Simulation summary

compound & space group & case & method & remark & result \\
\hline
hexagonal Rh6PbGe & P-6m2, No. 187 & +2.4% isotropic strain within the (0001) plane & PBEsol & - & electronic density of states near the Fermi level (within about 0.2 eV) 0.928 states/eV per atom \\
monoclinic MgZrTa2O8 & P2, No. 3 & - & MACE-MPA-0 (machine-learned potential) & - & bulk modulus K 155 GPa \\
monoclinic SiAl5 & C2/m, No. 12 & lattice fixed to that of GaAl5 & PBEsol & - & calculated band gap 0.0 eV \\
tetragonal Sc2ZnAl & P4/mmm, No. 123 & - & SevenNet-l3i5 (machine-learned potential) & - & frequency of the lowest Γ-point optical mode (negative values denote imaginary frequencies) 144.1 cm-1 \\
monoclinic HfZrC2 & Cm, No. 8 & - & r2SCAN+rVV10 & - & calculated band gap 0.0 eV \\
hexagonal DyFeCo4 & P-6m2, No. 187 & - & PBEsol & - & electronic density of states near the Fermi level (within about 0.2 eV) 2.057 states/eV per atom; spin polarisation near the Fermi level -79.94 %; highest spin moment of any atom 4.595 μ_B \\
tetragonal LaTiO2Se & P4/mmm, No. 123 & - & PBEsol & without LO-TO splitting & top zone-centre optical mode 407 cm-1 \\
tetragonal Au5HCl4 & I4/mmm, No. 139 & 4.5 GPa & PET-OMat-S+D3(BJ) (machine-learned potential) & - & volume per atom 21 Å³ per atom \\
CdZnSe2 & R3m & - & PBE & doubtful & static dielectric constant 12 \\
orthorhombic Zr3HfO8 & Pmmm, No. 47 & - & LAK & - & me* 0.94 m0 \\
orthorhombic NaTaO3 (sodium tantalum oxide) & Amm2, No. 38 & - & PBE & doubtful & average nearest-neighbor distance 2.097 Å \\
monoclinic Ni3Au3Sn2 & Pm, No. 6 & - & r2SCAN & - & electronic density of states near the Fermi level (within about 0.2 eV) 0.480 states/eV per atom \\
orthorhombic NaAgCrO3 & Fddd, No. 70 & - & r2SCAN & - & net spin moment 0.0 Bohr magnetons per atom \\
monoclinic Cd6TeS2Se3 & C2, No. 5 & - & PBE & - & orientationally averaged effective hole mass (harmonic average) 0.171 m0 \\
NaVS2 & C2/m & - & PBEsol & - & electronic density of states near the Fermi level (within about 0.4 eV) 0.668 states/eV per atom; highest spin moment of any atom 1.508 μ_B \\
hexagonal Ga3B3N4P2 & P-6m2, No. 187 & - & rev-vdW-DF2 & - & heat of formation 0.7 eV per atom \\
rhombohedral GeBiSbTe4 & R-3m, No. 166 & 2 GPa & r2SCAN+rVV10 & - & (V − V0)/V0 -4.916 % \\
tetragonal CsNdO2 & I41/amd, No. 141 & - & r2SCAN & doubtful: the run may have ended in a false, metastable or unconverged electronic or spin state & DOS at the Fermi level 1.836 states/eV per atom; spin polarisation near the Fermi level 100 %; highest spin moment of any atom 2.929 μ_B \\
monoclinic CdSn5O6 & Cm, No. 8 & under uniaxial strain of -0.75% in the [100] direction & rVV10 & - & calculated band gap 0.4 eV \\
trigonal CoPt3Al6 & P3m1, No. 156 & +2.4% isotropic strain within the (0001) plane & PBEsol & - & lattice parameter a 4.239 Å; length of lattice vector c 10.11 Å; mass per unit volume 8.508 g/cm^3; average nearest-neighbor distance 2.478 Å; smallest first-neighbour distance of cobalt 2.387 Å; maximum distance from Co to its first-shell neighbors 2.879 Å \\
trigonal SnSi5C6 & P3m1, No. 156 & 6 GPa & HSE06@PBE & - & calculated lowest direct bandgap 3.320 eV \\
Hg2SeTe & R3m & +1% uniaxial strain along [0001] & PBE & - & lattice parameter a 4.558 Å; length of lattice vector c 22.57 Å; mass per unit volume 7.454 g/cm^3; average nearest-neighbor distance 2.759 Å; smallest first-neighbour distance of selenium 2.712 Å; maximum distance from Se to its first-shell neighbors 2.769 Å \\
trigonal GeSiO4 & P-3m1, No. 164 & - & HSE06@PBE & - & calculated band gap 5.6 eV \\
K4Cu3FeF12 & Amm2 & - & PBE+U & - & lattice parameter a 4.039 Å; lattice constant b 8.377 Å; length of lattice vector c 16.92 Å \\
tetragonal GaAlWO6 & P-421m, No. 113 & - & HSE06@PBE & - & calculated band gap 3.2 eV \\
trigonal Hg2Zn2S3Se & P3m1, No. 156 & -1.2% isotropic strain within the (11-20) plane & PBE & - & lattice parameter a 4.052 Å; length of lattice vector c 26.72 Å; mass per unit volume 6.105 g/cm^3; average nearest-neighbor distance 2.433 Å; smallest first-neighbour distance of zinc 2.325 Å; maximum distance from Zn to its first-shell neighbors 2.490 Å \\
trigonal Al2AsP & P3m1, No. 156 & P3m1-type order, 33% pairs of dissimilar atoms & PBE & doubtful: it includes the strain energy of another functional's geometry & energy per atom referenced to the P3m1-ordered phase with 17% unlike pairs 0.036 meV atom⁻¹ \\
cubic BaCaTi2O6 & Fm-3m, No. 225 & - & PBEsol & - & mass per unit volume 5.127 g/cm^3; average nearest-neighbor distance 2.117 Å; lattice parameter a 7.820 Å; mean distance d_avg of the 12 nearest atoms from the Ca site 2.765 Å \\
trigonal Sn2Pt2S7Se & P3m1, No. 156 & under biaxial strain of -2.25% in the (0001) plane, other dimensions fixed & PET-OMAD-S+D3(BJ) (machine-learned potential) & doubtful: it relaxed to a cell whose proportions differ from the given one's by over 8% & strain energy per atom 14.15 meV atom⁻¹; mean in-plane normal stress in the tension-positive convention -5.676 GPa \\
BN (boron nitride) & - & 2D sheet & HSE06@PBE & - & ionization potential (IP) 6.6 eV \\
tetragonal Mg2RuRhNi4C2 & I4/mmm, No. 139 & - & PET-OMat-S (machine-learned potential) & - & Hill-averaged shear modulus GH 85.29 GPa; Young's modulus (Voigt–Reuss–Hill average) 221.4 GPa; elastic modulus C11 264.1 GPa; elastic modulus C12 150.2 GPa; elastic modulus C13 100.6 GPa; elastic modulus C33 426.9 GPa \\
WSSe & - & 2D sheet, +1.2% in-plane biaxial strain & r2SCAN & without LO-TO splitting & top zone-centre optical mode 414 cm-1 \\